DFT results

According to RPBE, NiSi (MnP-type), (011) twin boundary, S on Ni site (one segregated atom for every 0.66 nm² of boundary) (remark: not checked against measurements) has a segregation energy from a substitutional site in bulk NiSi (negative if bound) (most stable site) of -0.25 eV.